θ-Al2O3 in C2/m, No. 12, N–H complex (N_O–H_i), lowest formation energy configuration for each q
functional: HSE06
remark: the pair may not be bound; not checked against measurements
E_f(strained) − E_f(unstrained) for q = +2 at E_F = E_VBM, hydrostatic ΔV/V_0 = -1.5%: 128 meV
E_f(strained) − E_f(unstrained) for q = +2 at E_F = E_VBM, hydrostatic ΔV/V_0 = +1.5%: -126 meV
formation enthalpy change of the defect in charge state +2 with -2% equibiaxial strain in the (001) plane, Fermi energy at the valence-band edge: 613 meV
formation enthalpy change of the defect in charge state +2 with +2% equibiaxial strain in the (001) plane, Fermi energy at the valence-band edge: -571 meV
ΔE_f (q = +2, E_F = E_VBM) at -1% strain under uniaxial stress along [100]: 157 meV
ΔE_f (q = +2, E_F = E_VBM) at +1% strain under uniaxial stress along [100]: -152 meV

wurtzite AlN, S–Ti complex (S_N–Ti_Al), lowest formation energy configuration for each q
functional: HSE06
remark: not checked against measurements
ΔE^f (q = 0, hydrostatic, ΔV/V_0 = -1.5%): 344 meV
ΔE^f (q = 0, hydrostatic, ΔV/V_0 = +1.5%): -336 meV
ΔE_form (-2% biaxial strain, (001) plane, q = 0): 780 meV
ΔE_form (+2% biaxial strain, (001) plane, q = 0): -770 meV
formation energy at -1% strain under [100] uniaxial stress relative to the unstrained crystal, charge state 0, energetically most favourable orientation: 135 meV
formation energy at +1% strain under [100] uniaxial stress relative to the unstrained crystal, charge state 0, energetically most favourable orientation: -141 meV

B4 ZnO, S–vacancy complex (S_O–V_Zn), lowest formation energy configuration for each q
functional: HSE06
remark: not checked against measurements
E_f(strained) − E_f(unstrained) for q = -2 at E_F = E_VBM, hydrostatic ΔV/V_0 = -1.5%: 97 meV
E_f(strained) − E_f(unstrained) for q = -2 at E_F = E_VBM, hydrostatic ΔV/V_0 = +1.5%: -112 meV
formation enthalpy change of the defect in charge state -2 with -2% equibiaxial strain in the (001) plane, Fermi energy at the valence-band edge: 112 meV
formation enthalpy change of the defect in charge state -2 with +2% equibiaxial strain in the (001) plane, Fermi energy at the valence-band edge: -184 meV
formation energy at -1% strain under [100] uniaxial stress relative to the unstrained crystal, charge state -2, energetically most favourable orientation, Fermi level at the valence band maximum: -17 meV
formation energy at +1% strain under [100] uniaxial stress relative to the unstrained crystal, charge state -2, energetically most favourable orientation, Fermi level at the valence band maximum: -59 meV

sinoite (Si2N2O), Al–B complex (Al_Si–B_Si), lowest formation energy configuration for each q
functional: HSE06
remark: the supercell may bias an open shell's anisotropy; not checked against measurements
E_f(strained) − E_f(unstrained) for q = -1 at E_F = E_VBM, hydrostatic ΔV/V_0 = -1.5%: -3 meV
E_f(strained) − E_f(unstrained) for q = -1 at E_F = E_VBM, hydrostatic ΔV/V_0 = +1.5%: 12 meV
formation enthalpy change of the defect in charge state -1 with -2% equibiaxial strain in the (001) plane, Fermi energy at the valence-band edge: -7 meV
formation enthalpy change of the defect in charge state -1 with +2% equibiaxial strain in the (001) plane, Fermi energy at the valence-band edge: 59 meV
ΔE_f (q = -1, E_F = E_VBM) at -1% strain under uniaxial stress along [100]: 8 meV
ΔE_f (q = -1, E_F = E_VBM) at +1% strain under uniaxial stress along [100]: -14 meV